First-principles data

gaseous RuF5 (name: ruthenium pentafluoride) was studied in ωB97X-D3(BJ), where its E_ZPE equals 0.319 eV, its harmonic wavenumber of the lowest-frequency vibration equals 122 cm-1 and its harmonic wavenumber of the highest-frequency mode equals 767 cm-1.